Simulation summary

CaYCdAg [F-43m] | rev-vdW-DF2 | cell volume per atom 25.3 Å³/atom
Cs4SeTe [R-3m] | PET-OMat-S (machine-learned potential) | cell volume per atom 56.2 Å³/atom
Ag1 Ca1 Cu4 [F4̄3m] | WC | cell volume per atom 14.8 Å³/atom
Ba2 N1 Sb1 Zn1 [P4/mmm] | HISS | cell volume per atom 28.2 Å³/atom